DFT results

compound; space group; system; method; remark; result
GeK2MgSe4; I-42m; +2.4% biaxial strain in the (110) plane; HSE06; -; calculated min. direct gap 2.970 eV
ordered Ga0.8Al0.2As0.6Sb0.4; R3m; +2.4% biaxial strain in the (10-10) plane; r2SCAN; -; "strain-induced change in total energy 11.35 meV/atom; mean in-plane stress σ∥ (positive = tensile) 2.921 GPa"
C2MoTi; R3m; -; HSE03; without LO-TO splitting; highest phonon wavenumber at q = 0 (without LO–TO splitting) 762 cm⁻¹
CaGe2O5; P-1; -2% biaxial strain in the (100) plane; PBEsol; doubtful: two programs disagree under PBEsol; strain-induced change in total energy 8.244 meV/atom